Compound, Symmetry, System, Theory, Remark, ⁹¹Zr nuclear quadrupole coupling constant (NQCC) [MHz]
monoclinic ZrO₂, "P2₁/c, #14", "hydrogen–vacancy defect pair (Hᵢ–V_{O}), charge -2, spin 1/2, on the O site with 4 Zr at a mean 2.21 Å, about C1 symmetry, nucleus: Zr with 6 O at 2.11 to 2.29 Å, with the most spin", r²SCAN on HSE06 geometries, not checked against measurements, -29.9